Simulation summary

At the DFT-r2SCAN level, β-Ga2O3 (C2/m) with Ti on 1.67% of the Ga sites (6.3×10²⁰ cm⁻³) (periodic array of neutral dopants, site beside 6 O, at the undoped r2SCAN lattice) (remark: not checked against measurements) shows an average linear lattice strain if the cell were allowed to relax of 0.085 %, a relaxed-cell strain along a of 0.056 %, an ε$_{b}$, dopant-induced strain along b with the cell relaxed of 0.136 %, a relaxed-cell strain along the normal to the ab plane of 0.064 %, a linear lattice strain per unit dopant concentration of 1.35 Å^3 and a computed ΔE$_{g}$ from dopant-induced strain only of -0.020 eV. At the DFT-r2SCAN level, AlSb:Be (F-43m, [Be] = 1.1×10²¹ cm⁻³, 6.25% of the Al sublattice) (periodic dopants (q = 0), undoped r2SCAN+rVV10 cell) (remark: not checked against measurements) shows an average linear lattice strain if the cell were allowed to relax of -0.536 %, a linear lattice strain per unit dopant concentration of -5.00 Å^3 and a computed ΔE$_{g}$ from dopant-induced strain only of -0.022 eV. At the DFT-r2SCAN level, SiGe (F-43m) with Cd on 1.56% of the Ge sites (3.7×10²⁰ cm⁻³) (ordered alloy, periodic array of neutral dopants, at the undoped r2SCAN lattice) (remark: not checked against measurements) shows an average linear lattice strain if the cell were allowed to relax of 0.107 %, a linear lattice strain per unit dopant concentration of 2.91 Å^3 and a computed ΔE$_{g}$ from dopant-induced strain only of 0.005 eV. According to DFT-r2SCAN, Ge-doped InSb (F-43m, 9.0×10²⁰ cm⁻³, 6.25% of Sb sites substituted) (periodic dopants (q = 0), undoped r2SCAN+rVV10 cell) (remark: not checked against measurements) has an average linear lattice strain if the cell were allowed to relax of -0.428 %, a linear lattice strain per unit dopant concentration of -4.75 Å^3 and a computed ΔE$_{g}$ from dopant-induced strain only of 0.078 eV.